Calculated properties

Calculations on EuB2C in Pbam with PBE+U yield a magnetic moment of 1.8 μB per atom. Calculations on Ti2VSnSe8 in P-3m1 (under biaxial strain of -1.2% in the (0001) plane) with DFT-LDA yield a magnetic moment of 0.1 μB per atom.